Computed values

[PtCl4(OH)2]²⁻ dissolved in water (octahedral, singlet) was studied in B3LYP-D4/C-PCM with no outer waters, where its length of the O–H bond to the most positive H atom equals 0.970 Å, its zero-point energy equals 81.1 kJ/mol and its platinum coordination number (CN) equals 6. A neutral As atom on Ge's site in Ge(001)-(2×1)-Cl surface (1.28 nm² slab cell) was studied in r2SCAN+rVV10 (remark: this method missed its lab check), where its E<sub>seg</sub>(9→6), negative = favourable equals -0.04 eV and its segregation energy from the ninth atomic layer to the top atomic layer, with that site's Cl gone to the gas as ½ Cl2 (negative if favourable) equals 0.46 eV. Within DFT (r2SCAN), a Zn atom (bonded to 4 O; 3.84 Å from the defect) at an O vacancy holding one H (charge +1; as H on metal; the missing O was bonded to 2 Ga and 1 Zn; nearest metals Ga at 1.8 Å, Zn at 1.9 Å, Ga at 2.6 Å, Ga at 2.7 Å and Ga at 3.7 Å) in amorphous In-Ga-Zn oxide (In:Ga:Zn = 2:1:1) (remark: such values missed their lab check; a learned potential made the glass) is found to have a C_Q(⁶⁷Zn) of 31.3 MHz and a quadrupolar asymmetry of 0.18. the reaction CH2NH* → CH2* + NH* on Ni-terminated δ-Ni2Si(100) (axes b < a < c) was studied in rev-vdW-DF2 (remark: this method missed its lab check), where its activation energy (E<sub>a</sub>) relative to the adsorbed reactant state equals 1.42 eV and its apparent activation energy relative to the gas-phase reactant equals -0.13 eV. Within B3LYP-D4/C-PCM with 12 explicit outer waters, the aqueous [Cu(C<sub>7</sub>H<sub>4</sub>O<sub>3</sub>)(H<sub>2</sub>O)<sub>4</sub>] complex (octahedral, doublet, ligand bound by 1 carboxyl O and 1 phenolic O; ligand, in any protonation state: salicylate) is found to have a Cu–O(ligand carboxyl) bond distance (mean) of 1.936 Å, a mean bond length from Cu to the ligand's phenolic O of 1.955 Å, an average copper–water bond length of 2.273 Å, a number of hydrogen bonds accepted from the solute by outer-shell water molecules of 8 and a total number of HBs accepted from the outer solvating waters of 7. the gas-phase dissociative electron attachment e⁻ + BMe2(OtBu) → BMe2⁻ + OtBu was studied in ωB97M-V//ωB97X-D3(BJ) (remark: not checked against measurements), where its E<sub>th</sub> (thermochemical, 0 K) equals 5.77 eV. CH2CHC(O)CHCHCHC adsorbed on Ni(111) was studied in rev-vdW-DF2 (remark: this method missed its lab check; close to its periodic image, so may depend on the cell's size), where its formation energy referenced to gas-phase CH<sub>4</sub>, H<sub>2</sub>O and H<sub>2</sub> equals 7.04 eV. hexagonal ZnNiLa in P-62m, no. 189 (r²SCAN geometry) was studied in hybrid DFT (HSE06), where its ρ₀λ product along a (constant mean free path approximation) equals 20.9 ×10⁻¹⁶ Ω m², its ρ₀λ product along c (constant mean free path approximation) equals 10.5 ×10⁻¹⁶ Ω m² and its resistivity scaling figure of merit ρλ (constant-λ approximation, from orientation-averaged σ) equals 15.7 ×10⁻¹⁶ Ω m². tBuOH adsorbed on bare Ge(100), with buckled dimers (p(2×2)) (coverage 0.78 per nm², intact) was studied in rev-vdW-DF2//r2SCAN+rVV10 (remark: the same calculation in r2SCAN+rVV10 missed its lab check), where its adsorption energy (negative if bound) equals -0.77 eV. Within PBE0-D3(BJ)//ωB97X-D3(BJ), the gas-phase dissociative ionization e⁻ + C2F5CH=CH2 → C2F5 + C2H3⁺ + 2 e⁻ (parent molecule: 3,3,4,4,4-pentafluoro-1-butene) is found to have an E<sub>th</sub> (thermochemical, 0 K) of 13.05 eV. Within HSE06-D3(BJ)//r2SCAN+rVV10 with a CCSD(T) cluster correction, the reaction N-H* + MoO2Cl2 → N-MoO2Cl* + HCl (first ligand exchange) on Si(100)-(2×1), with one NH2 and one H on each dimer, and every NH2 on the same side of the row (1.18 nm² cell) (remark: not checked against measurements) is found to have a product desorption energy of 0.76 eV. Within r2SCAN+rVV10, the reaction O-H* + RuCp2 → O-Ru(C5H5)* + CpH (RuCp2 = bis(cyclopentadienyl)ruthenium) at a full inhibitor layer of acetic acid (bound by AcOH + OH* → C2H3O2* + H2O; 3.4 per nm²), less one molecule per cell, on amorphous SiO<sub>2</sub> surface bearing 4.1 OH groups per nm² (lateral cell area: 1.45 nm²) (remark: not checked against measurements; one patch of a glass that a learned potential made; the slab has a lower form) is found to have an energy of the transition state with respect to the separated reactants of 1.67 eV, an activation energy E<sub>a</sub> referenced to the adsorbed state of 2.28 eV, an inhibitor-induced shift in transition-state energy (inhibited minus uninhibited surface, each at its best site) of 1.09 eV, a reaction energy before product desorption, relative to the separated reactants of 0.66 eV and an energy of the separated products relative to the separated reactants of 1.96 eV.